First-principles data

At the DFT (LDA) level, the (11-20) facet of Nb4AlC2P in #187 (4.8 Å film) shows a work function Φ of 3.88 eV.
According to BEEF-vdW, the (11-20) facet of beta-HCoO2 (11.4 Å film) has a work function Φ of 5.51 eV.
At the DFT-HSE06 level, the (101) facet of ScNi2Cu4 in #139 (7.4 Å film) shows a work function Φ of 4.48 eV.
At the r²SCAN+SOC level, the (010) facet of Ta3V2Mo3 in #71 (6.7 Å film) shows a work function Φ of 4.82 eV.
At the DFT-HSE06 level, the (110) facet of Au3Cu2Ge in #123 (8.8 Å film) shows a work function Φ of 4.88 eV.
At the DFT-PBEsol level, the (100) facet of CrPd8 in #139 (8.2 Å film) (remark: not the ground state) shows a work function Φ of 4.89 eV.
According to HSEsol, the (110) surface of HfTiGe4 in C2/m (8.9 Å film) has a work function Φ of 4.42 eV.
At the DFT-r2SCAN level, the (110) facet of NbIr5Ga4 in #123 (8.3 Å film) shows a work function Φ of 4.91 eV.
At the DFT-r2SCAN level, the (010) facet of BiTeS in #12 (6.4 Å film) shows a work function Φ of 4.11 eV.
According to DFT-HSE06, the (110) surface of HfZr5Ru4 in P4/mmm (9.1 Å film) has a work function Φ of 4.13 eV.
According to DFT-HSE06, the (100) facet of RhNi3 in #139 (7.1 Å film) (remark: doubtful) has a work function Φ of 4.40 eV.
According to r²SCAN+D3(BJ)-ATM, a neutral Bi-on-S antisite (site 2 of 3) in a sheet of Bi5SbS3Te6 (30-atom cell) (remark: doubtful) has a work function Φ of 5.32 eV.
At the DFT-r2SCAN level, the (010) facet of UReB4 in #65 (4.6 Å film) shows a work function Φ of 3.23 eV.
At the DFT-PBEsol level, the (10-10) facet of MgLaPd in #189 (6.6 Å film) shows a work function Φ of 2.81 eV.
According to BLYP, a (11-20) surface slab of SrCuAs (about 8 Å thick (on the ordered crystal's own axes), with Sb for the outermost As) has a work function Φ of 2.69 eV.
At the DFT-PBEsol level, the (001) surface of Zr2O in P42/mnm (9.8 Å film) shows a work function Φ of 3.36 eV.